Computed values

When the electron-induced heterolytic cleavage (CF$_3$)$_2$CHOH → (CF$_3$)$_2$COH⁺ + H⁻ in the gas phase (parent molecule: hexafluoroisopropanol) is calculated with PBE0-D3(BJ)//ωB97X-D3(BJ) (remark: not checked against measurements), the thermochemical threshold E$_{th}$(0 K) is 12.07 eV.
When the gas-phase DEA channel GeH(OH) + e⁻ → GeH⁻ + OH is calculated with PBE0-D3(BJ)//ωB97X-D3(BJ) (remark: not checked against measurements), the thermochemical threshold E$_{th}$(0 K) is 2.94 eV.
We ran ωB97M-V//ωB97X-D3(BJ) on the electron-induced loss of a singly charged fluorine cation from gas-phase RuF$_2$ leaving neutral RuF and 2 free electrons (remark: not checked against measurements) and found that its thermochemical threshold E$_{th}$(0 K) is 22.47 eV.
When the gas-phase dissociative ionization e⁻ + SiMeI → SiMe + I⁺ + 2 e⁻ is calculated with r2SCAN-D4//ωB97X-D3(BJ) (remark: not checked against measurements), the thermochemical threshold E$_{th}$(0 K) is 13.46 eV.
When the gas-phase dissociative ionization e⁻ + Hf(NHMe)(OMe)3 → Hf(NHMe)(OMe)2 + OCH3⁺ (rearranged) + 2 e⁻ is calculated with B2GP-PLYP-D3(BJ)//ωB97X-D3(BJ) (remark: not checked against measurements), the thermochemical threshold E$_{th}$(0 K) is 12.36 eV.
When dissociative electron capture by Si(SiH$_3$)F in the gas phase giving SiF + SiH$_3$⁻ is calculated with CCSD(T)//ωB97X-D3(BJ) (remark: not checked against measurements), the thermochemical threshold E$_{th}$(0 K) is 1.02 eV.
We ran PBE0-D3(BJ)//ωB97X-D3(BJ) on the formation of the O⁺/BO⁻ ion pair in electron collisions with free BO$_2$ molecules (remark: not checked against measurements) and found that its thermochemical threshold E$_{th}$(0 K) is 17.08 eV.
We ran r2SCAN-D4//ωB97X-D3(BJ) on the dissociative attachment process e + GeI$_3$ → I⁻ + GeI$_2$ in the gas phase (remark: not checked against measurements) and found that its thermochemical threshold E$_{th}$(0 K) is -1.77 eV.